Compound; Symmetry; Functional; Shear modulus of elasticity [GPa]; Young modulus [GPa]
barium monoferrite (BaFe₂O₄); P6₃, no. 173; DFT-r2SCAN; 29; 77